DFT results

| formula | symmetry | case | method | remark | result |
|---|---|---|---|---|---|
| InAlBSb3 | Imm2 | - | HISS | doubtful | calculated band gap 0.4 eV |
| Mg₅VO₆(010) slab | C2/m, No. 12 | film 9.0 angstroms in thickness | r²SCAN | doubtful | net moment 0.2 μB/atom |
| YZnPS | - | neutral phosphorus-on-sulfur antisite defect (P_S) in a sheet, 32-atom simulation cell, with respect to the elemental phases | GAM | - | defect formation energy 3.2 eV |
| MnGa | R3̄m, No. 166 | - | GGA-PBEsol | - | density of states within about 0.4 eV of the Fermi level 0.914 states/eV per atom; spin polarisation near the Fermi level 23.15 %; largest spin moment on one atom 1.990 μB |
| MnPdAl₂ | P4/mmm, No. 123 | - | GGA-PBEsol | - | lowest optical phonon at the zone centre (negative if imaginary) 128.3 cm⁻¹ |
| Mg₂Pb₂TeSSe₂ | P1̄, No. 2 | - | GGA-PBEsol | - | mean electron mass 0.33 m_e |
| Cu2ZnSiS2Te2 | C2 | Br substituting for S, 1 in 8 | r²SCAN+D3(BJ) | - | calculated gap between filled and empty levels 0.000 eV |
| InGaAsSb | P4mm | (110) surface, 8.1 Å film | r²SCAN | - | surface energy 0.3 J/m2 |
| HgZn₂S₂Te | P3m1, No. 156 | selenium substitutional on sulfur (Se_S) (site 2 of 4), x_Se = 25% | r²SCAN | - | lattice constant a 4.102 Å; lattice constant c 20.59 Å; mean distance from the doped site to its 4 nearest neighbours 2.585 Å; change in volume per atom 2.312 % |
| BeHgS₂ | R3m, No. 160 | aluminum substitutional on mercury (Al_Hg), sublattice concentration 1/13 | HSE | - | calculated widest gap near the Fermi level 1.831 eV; calculated gap between filled and empty levels 0.000 eV |
| V₃MnGa₂C₂ | P3m1, No. 156 | titanium substitutional on manganese (Ti_Mn), sublattice concentration 1/4 | r²SCAN+rVV10 | doubtful: it includes the strain energy of another functional's geometry | substitution energy -0.9 eV |
| BaRh₂F₁₂ | P1̄, No. 2 | - | DFT-LDA | - | net moment 0.3 μB/atom |
| KBO₂ | R3̄c, No. 167 | neutral oxygen-site vacancy (V_O) (6-fold site), 48 atoms per supercell | r²SCAN | - | calculated widest gap near the Fermi level 2.848 eV; calculated gap between filled and empty levels 2.848 eV |
| Mg₃Ir₂Ag | P4/mmm, No. 123 | - | HSE | - | density of states within about 0.2 eV of the Fermi level 0.250 states/eV per atom |
| Y₂Ni₄AlSi₃ | C222, No. 21 | germanium substitutional on silicon (Ge_Si) (4-fold site), sublattice concentration 1/9 | r²SCAN | - | density of states within about 0.4 eV of the Fermi level 0.560 states/eV per atom |
| ordered Bi₂Se₀.₅Te₂.₅ | C2/m, No. 12 | - | SevenNet-0 (machine-learned potential) | - | shear modulus (Hill average) 9.61 GPa; Young's modulus (Hill average) 24.88 GPa; Poisson's ratio (Hill average) 0.295; longitudinal speed of sound in a polycrystal 2.156 km/s; transverse speed of sound in a polycrystal 1.163 km/s; elastic Debye temperature 116.7 K |
| tetragonal Sr₂CoOsO₆(100) slab | - | film 8.2 angstroms in thickness | HSE | - | density of states within about 0.2 eV of the Fermi level 0.166 states/eV per atom; spin polarisation near the Fermi level 100 %; largest spin moment on one atom 2.900 μB |
| Nb₂V₂C₃(001) slab | C2/m, No. 12 | film 10.0 angstroms in thickness | r²SCAN+SOC | - | density of states within about 0.2 eV of the Fermi level 0.491 states/eV per atom |
| Hf₃Au₂CuAl₃(101̄0) slab | P6̄2m, No. 189 | film 11.6 angstroms in thickness | DFT-LDA | - | density of states within about 0.2 eV of the Fermi level 0.660 states/eV per atom |
| UB2O6 | C2 | sheet, 1 layer | LDA+U+SOC | - | electron affinity 4.7 eV |
| Hf5Se7Te3 | Cm | neutral Te interstitial, 30-atom cell, from the pure elements | vdW-DF-cx | doubtful: it includes the strain energy of another functional's geometry | defect formation energy 2.3 eV |
| Nb3Te2 | I4/mmm | - | rev-vdW-DF2 | - | calculated band gap 0.0 eV |
| BaO₃ | Aea2, No. 41 | - | HSE | - | lattice constant a 6.018 Å; lattice constant b 7.059 Å; lattice constant c 6.400 Å |
| Nb₈Au(110) slab | I4/mmm, No. 139 | film 20.5 angstroms in thickness | HISS | - | density of states within about 0.2 eV of the Fermi level 0.762 states/eV per atom |